DFT results

1. 1,3-cyclohexadiene adsorbed on α-cristobalite SiO2(101) with 4.9 single silanols per nm², molecular adsorbate, areal density 0.61 nm⁻²: r2SCAN+rVV10 deformation energy of the surface 0.07 eV, deformation energy of the adsorbate 0.00 eV, interaction energy of the deformed adsorbate and surface -0.66 eV, nonlocal dispersion term of the adsorption energy -0.27 eV
2. gaseous GeHF2Cl⁺, doublet, cation of: chlorodifluorogermane: ωB97X-D3(BJ) F-Ge-F angle 112 degrees, smallest F-Ge-H angle 120 degrees, largest F-Ge-H angle 121 degrees
3. otherwise clean Si(001)-2×1, reaction C2H5* → H* + C2H4(g) (β-hydride elimination; the group's β H atom goes to a surface Si atom that is two bonds from its site) at the two atoms of one dimer (Si-C2H5 and Si-H), 2.36 nm² cell: transition-state theory on rev-vdW-DF2//r2SCAN+rVV10 (remark: not checked against measurements; a state with two lone dangling bonds may have a lower, spin-polarized form) log10 of the rate constant of crossing the barrier in s⁻¹ (400 °C) 1.1, log10 of the rate constant of crossing the barrier in s⁻¹ (600 °C) 3.9, log10 of the rate constant of crossing the barrier in s⁻¹ (800 °C) 5.6, log10 of the rate constant of crossing the barrier in s⁻¹ (1000 °C) 6.9
4. NbP in I4_1md: r2SCAN (remark: not checked against measurements) bulk ballistic conductance per area at 300 K (along [100]) 0.0603 ×10¹⁵ S/m²
5. I41/amd TiO2 (anatase) as a freestanding (100) slab 12 cation layers thick, bare surfaces: r2SCAN+rVV10 (remark: not checked against measurements) mean bond length of O bound to 2 cations (at the face with the higher vacuum level) 1.83 Å, mean Bader charge of O bound to 2 cations (at the face with the higher vacuum level) -1.03 e, mean bond length of O bound to 3 cations (at the face with the higher vacuum level) 2.00 Å, mean Bader charge of O bound to 3 cations (at the face with the higher vacuum level) -1.25 e
6. (O2)_i in amorphous In–Ga–Zn–O (In:Ga:Zn = 2:1:2), site next to a void, relaxing at q = 0 to triplet O2 with no O–metal bonds, Fermi level at the CBM, referenced to gas-phase O2: HSE06 (remark: a learned potential made the glass; not checked against measurements, and a related check on crystals missed; without dispersion; one site in one model) formation energy (charge 0) 0.39 eV, formation energy (charge -1) 0.13 eV, formation energy (charge -2) 0.32 eV
7. oxygen vacancy in amorphous indium–gallium–zinc oxide (In:Ga:Zn atomic ratio 1:1:2), model 6 (162 atoms/cell): r2SCAN (remark: a learned potential made the glass; not checked against measurements) long-range migration barrier from the deepest site (charge +2) 1.21 eV
8. H interstitial in amorphous In-Ga-Zn-O (In:Ga:Zn = 1:2:1), 171-atom model no. 7, E_F = E_CBM, chemical potential from ½H2: HISS (remark: a learned potential made the glass; not checked against measurements) formation energy at the most stable site (charge +1) -0.35 eV, formation energy at the most stable site (charge -1, counting only the hydride at -1) -0.06 eV
9. AlRu in Pm-3m, Cr_Al at the unstable stacking fault (USF) of the [001](110) slip system: PBEsol on r2SCAN geometries (remark: not checked against measurements; the reference site may not be converged; the guest's magnetic state differs between sites; this method finds another magnetic state; the straight path's top, though a path that relaxes sideways is lower) segregation energy (on the site nearest the fault plane, negative if bound) 0.173 eV, segregation energy (on the lowest site near the fault, negative if bound) -0.004 eV
10. amorphous In-Ga oxide (In:Ga = 3:1), In atom (bonded to 5 O; to 6 O without the defect; 2.60 Å from the defect) at interstitial H (charge -1; as a hydroxyl; nearest metals In at 2.6 Å, In at 2.7 Å, In at 2.8 Å, In at 2.9 Å and In at 3.1 Å): r2SCAN (remark: such values missed their lab check, which had only other elements; a learned potential made the glass; it may ionize in a larger cell; metals trap two of the electrons, and in HSE06 such forms are almost never as stable as charge +1) quadrupole coupling C_Q of ¹¹⁵In 309 MHz, field-gradient asymmetry η 0.43
11. indium-doped P6₃mc ZnO with 1.39% substitution on the zinc sublattice (5.9×10²⁰ dopant atoms/cm³), non-SOC calculation, ordered array of neutral impurities, host at its undoped r2SCAN lattice constants: LAK on r2SCAN geometries (remark: the same calculation in HSE06 missed its lab check) calculated change in the band gap on doping (between the host-like band edges) -0.065 eV
12. cluster of 2 Ru atoms on the bare MgO(100) surface, before reaction with the surface: rev-vdW-DF2 (remark: the same calculation in r2SCAN+rVV10 missed its lab check) energy of the heaped or upright form less the flat-lying form 0.63 eV
13. extra H atom at an interstitial site near the amorphous Al2O3/amorphous In3GaZn2O8 interface, within amorphous Al2O3, 3.2 Å off interface 1, attached to 1 O in charge state q = +1, to 3 Al in charge state q = -1: TASK (remark: one site in one model; one charge is only metastable; the same calculation in HSE06 missed its lab check) transition level above valence band of amorphous In3GaZn2O8 (+1/0) 4.66 eV, transition level above valence band of amorphous In3GaZn2O8 (+1/-1) 3.00 eV
14. gaseous isoprene, name: 2-methyl-1,3-butadiene: binary-encounter-Bethe (BEB) theory on Hartree-Fock orbitals with an ωB97M-V threshold (remark: not checked against measurements) electron-impact ionization rate coefficient (Maxwellian electrons, kT = 2 eV) 3.7e-16 m³/s, electron-impact ionization rate coefficient (Maxwellian electrons, kT = 3 eV) 2.6e-15 m³/s, electron-impact ionization rate coefficient (Maxwellian electrons, kT = 5 eV) 1.6e-14 m³/s, electron-impact ionization rate coefficient (Maxwellian electrons, kT = 10 eV) 8.2e-14 m³/s
15. w-AlN:La with La at 33.3% of cation sites, (0001) growth plane, -1% biaxial strain, disorder represented by a single quasi-random Al32La16N48 supercell: r2SCAN+rVV10 volume per cation site 26.37 Å³, c/a ratio 1.629, mean internal parameter u 0.3793, mean in-plane stress (positive if tensile) -2.4 GPa
16. single Zn atom adsorbed on the bare (-111) surface of monoclinic ZrO2: transition-state theory on PBEsol with r2SCAN+rVV10's prefactor (remark: the same calculation in r2SCAN+rVV10 missed its lab check on barriers; the prefactor is assumed, and may be tenfold off) rate per path of hopping in the second easiest direction (25 °C) 1.3e+09 s⁻¹, rate per path of hopping in the second easiest direction (100 °C) 9.1e+09 s⁻¹, rate per path of hopping in the second easiest direction (250 °C) 8.1e+10 s⁻¹, rate per path of hopping in the second easiest direction (400 °C) 2.7e+11 s⁻¹
17. a free-standing (101) film of 8 cation layers cut from polar orthorhombic (Pca21) Hf0.5Zr0.5O2, polar axis c, Hf and Zr in alternate planes, with 2 × (O replaced by 2 F) on each face per 37 Å² cell: r2SCAN+rVV10 (remark: not checked against measurements; it may have no barrier to the lower form; only metastable; the k-mesh can miss a band edge) electron affinity (from the bulk band edge, polarization's positive face) 3.45 eV, electron affinity (from the bulk band edge, polarization's negative face) 5.26 eV
18. Mo(CO)3⁻ formation from gaseous Mo(CO)3(PH3) by electron-induced dipolar dissociation with loss of PH3⁺: PBE0-D3(BJ)//ωB97X-D3(BJ) (remark: not checked against measurements) thermochemical threshold energy at 0 K 9.78 eV
19. SiO2 on Si0.75Ge0.25(110) strained to Si, Si dangling bond (backed by three Si, a centre of the Pb family) near the interface, 0.9 Å into the Si0.75Ge0.25 from interface 1, total charge 0, reaction: Si• + HCl → Si-Cl + H: HISS (remark: one path at one site in one model; the released atom ends up bonded, not free; not checked against measurements) forward barrier 0.31 eV
20. Br⁻ formation from gaseous WCl3Br2 by electron-induced ion-pair dissociation, leaving WCl3Br⁺: PBE0-D3(BJ)//ωB97X-D3(BJ) (remark: not checked against measurements) thermochemical threshold energy at 0 K 6.89 eV
21. reaction NbCp(CO)4(g) + 2 SiH4(g) → NbSi2(s) + 5/3 CH3CCH(g) + 4 CO(g) + 19/6 H2(g): ωB97M(2) with measured sublimation enthalpies and rev-vdW-DF2's formation energy of the solid (remark: the same calculation in ωB97M-V missed its lab check) reaction enthalpy at 298 K 2.40 eV
22. NbLiO3 in R3c, LiNbO3-type crystal, [10-11] tensile test, cell otherwise free to relax: r2SCAN (remark: the structure may change to another form before the highest stress; past the first instability in r2SCAN) distance between the Li-O neighbours that the load stretches most (at 10% tensile strain) 2.581 Å, distance between the Li-O neighbours that the load stretches most (at 11.2% tensile strain) 2.734 Å, distance between the Li-O neighbours that the load stretches most (at 12.5% tensile strain) 2.870 Å, distance between the Li-O neighbours that the load stretches most (at 15% tensile strain) 3.068 Å, distance between the Li-O neighbours that the load stretches most (at 17.5% tensile strain) 3.243 Å, distance between the Li-O neighbours that the load stretches most (at 20% tensile strain) 3.341 Å
23. amorphous oxide with a metal composition of In:Ga:Zn = 2:1:1, O atom (bonded to 2 Ga and 2 Zn; 2.92 Å from the defect) at an O vacancy (charge 0; the missing O was bonded to 2 Ga and 1 Zn; nearest metals Zn at 1.5 Å, Ga at 1.6 Å, Ga at 2.3 Å, Ga at 2.5 Å and Ga at 3.4 Å): LAK on r2SCAN geometries (remark: such values missed their lab check; a learned potential made the glass; the sign means little, as η is near 1) quadrupole coupling C_Q of ¹⁷O -2.21 MHz
24. amorphous-state HfF4, reaction Hf(CH3)3* + F* + Al(CH3)3(g) → Hf(CH3)4* + AlF(CH3)2(g) at a top Hf atom (originally bonded to 6 F), 1.39 nm² slab cell: rev-vdW-DF2//r2SCAN+rVV10 (remark: not checked against measurements; one site of one small amorphous model) reaction energy of the ligand's uptake 1.00 eV
25. clean Ru(0001), reaction RuO4 → RuO4* (between the inhibitors) at a full inhibitor layer of butanal (bound by butanal → C4H7O* + ½ H2; 3.8 per nm²), in-plane cell area 1.57 nm²: r2SCAN+rVV10 (remark: not checked against measurements; the adsorbed precursor is ionized, so this holds only at about one per cell; the inhibitors move aside, over an unknown barrier; the top may be a constrained point on the way into the layer) activation barrier (from the adsorbed state) 0.50 eV
26. bare Cu(111), reaction C2H5O* → C2H4O + H* at a full inhibitor layer of ethanol (bound by EtOH → C2H5O* + ½ H2; 4.7 per nm²), 1.48 nm² cell: transition-state theory on rev-vdW-DF2//r2SCAN+rVV10 (remark: r2SCAN+rVV10 missed its lab check on layers' densities and losses) log10 of the net rate per site in s⁻¹, ignoring competing reactions (150 °C) 3.7, log10 of the net rate per site in s⁻¹, ignoring competing reactions (250 °C) 5.6, log10 of the net rate per site in s⁻¹, ignoring competing reactions (350 °C) 6.9, log10 of the net rate per site in s⁻¹, ignoring competing reactions (450 °C) 7.9
27. the gas-phase dissociative ionization e⁻ + IrHCl2 → IrHCl⁺ + Cl + 2 e⁻: ωB97M-V//ωB97X-D3(BJ) (remark: not checked against measurements) thermochemical threshold energy at 0 K 12.76 eV
28. interstitial hydrogen in amorphous In2O3, defect charge -1, In–H bond of 1.88 Å, H to nearest O 2.59 Å: r2SCAN (remark: a learned potential made the glass; this method's wavenumbers just missed their lab check) highest harmonic wavenumber of H 1229 cm-1, Bader charge of H -0.47 e
29. β-MoB in Cmcm: PBEsol + Boltzmann transport (remark: the same calculation in r2SCAN missed its lab check) electron mean free path at 295 K, as ρλ over the phonon-limited resistivity (along a) 5.74 nm, electron mean free path at 295 K, as ρλ over the phonon-limited resistivity (along b) 6.40 nm, electron mean free path at 295 K, as ρλ over the phonon-limited resistivity (along c) 5.44 nm, current-weighted electron mean free path at 295 K (along a) 6.19 nm, current-weighted electron mean free path at 295 K (along b) 7.12 nm, current-weighted electron mean free path at 295 K (along c) 6.46 nm
30. the product complex of the gas-phase ligand exchange TiI4 + Al(C2H5)3 → Ti(C2H5)I3 + Al(C2H5)2I, singlet: ωB97X-D3(BJ) entropy at 298 K and 1 bar relative to the separated reactants -169.8 J/(mol K), I-Al distance (additional bond between the two reactants) 2.63 Å, I-Al Mayer bond order (additional bond between the two reactants) 0.63, total Hirshfeld charge on the first reactant's atoms 0.03 e
31. gas-phase reaction HfCl3 → HfCl2 + Cl: ωB97M-V//PBE0-D3(BJ) (remark: not checked against measurements; spin-contaminated) reaction enthalpy at 298 K 490.7 kJ/mol
32. first intermediate in the aqueous cleavage of the Ge-O bond of Ge(OH)F2-OGe(OH)3 (a cluster model of GeO2) by acid hydrolysis with H3O⁺, 3 further explicit waters, etchant at 1 mol/L, associative path; at this point: adduct: B3LYP-D4/C-PCM Ge-O distance (bond to the leaving group) 1.768 Å